DFT results

crystal	space group	case	functional	remark	magnetic moment [μB/atom]	lab value
Co$_5$Pt$_2$Fe$_3$	P4/mmm	-	DFT (r2SCAN)	-	1.9	-
PbCo$_3$Nb$_2$	P6$_3$/mmc	-	DFT-PBE	-	0.0	-
InFe$_4$Ti	F-43m	+2.4% biaxial strain in the (111) plane	DFT (LDA)	doubtful	0.9	-
PbFe$_5$	P4/mmm	spins ferromagnetic	DFT-PBEsol	-	2.0	-
MoVO$_5$	P4/n	-	hybrid DFT (HSE06)	-	0.1	-
PbHgDy	F-43m	-	DFT (LDA)	-	1.5	-
KNiGaF6	P312	spins 120° spiral	HSEsol	-	0.0	-
V$_2$WHf$_2$Se$_{10}$	P-3m1	-	rVV10	-	0.1	-
NiCo$_3$Ta$_2$Si$_4$	C222	-	PBEsol+SOC	-	0.0	-
MnRh2In	P4/mmm	-	DFT (r2SCAN)	-	1.2	-
VO2	I41/a	on the lattice of NbO2	BLYP	-	0.3	-
Na2MoF6	P-31m	+0.75% biaxial strain in the (10-10) plane	DFT (r2SCAN)	-	0.2	-
V2MnPd9	P4/mmm	-	hybrid DFT (HSE06)	-	0.7	-
PtCrF$_6$	P-1	-	HISS	-	0.2	-
Rh$_2$FeS$_4$	P-1	+2% uniaxial strain along [001]	GAM	-	0.0	-
Cs2NiCl5	P4/mmm	-	rMS-RPBEl	-	0.0	-
CoFeTi$_2$	P4/mmm	on the lattice of Ti2FeIr	WC	-	0.2	-
Fe$_2$NpSi$_2$	I4/mmm	+4.5% biaxial strain in the (001) plane, other dimensions held	DFT (LDA)	-	0.0	-
PrRbSe$_2$	R-3m	+1.6% biaxial strain in the (10-10) plane	hybrid DFT (HSE06)	-	0.5	-
VK$_2$Cl$_3$F	Immm	spins ferromagnetic	DFT (r2SCAN)	-	0.4	-
MoSbF6	R-3	-	HSE03	-	0.4	-
ZnIr$_2$Fe	P4/mmm	+2% biaxial strain in the (001) plane	DFT-PBEsol	-	0.0	-
Fe10CoPd	P-1	-	hybrid DFT (HSE06)	-	2.6	-
Co$_5$Fe$_4$	I4/mmm	-	hybrid DFT (HSE06)	-	2.4	-
Eu$_2$O$_3$	P-3m1	on the lattice of Lu2O3	PBEsol+SOC	-	2.4	-
Gd$_3$S$_2$F$_4$	I4/mmm	-3% uniaxial strain along [001]	hybrid DFT (HSE06)	-	2.3	-
C$_6$H$_{23}$N$_3$NiO$_7$Te	P-1	-	B3LYP	-	0.0	-
Pd$_5$Eu	P6/mmm	-	PBEsol+SOC	-	1.1	-
Ni$_6$CrW	Pmm2	+2% uniaxial strain along [010]	vdW-DF2	-	0.0	-
double perovskite RuLuBa$_2$O$_6$	-	started as R-3	rSCAN	not the ground state	0.3	-
InPd$_6$V	P4/mmm	at 5 GPa	TM	-	0.1	-
Heusler NbCo2Al	Fm-3m	-	SOGGA	-	0.5	saturation moment per atom = 0.338 μB (L2_1)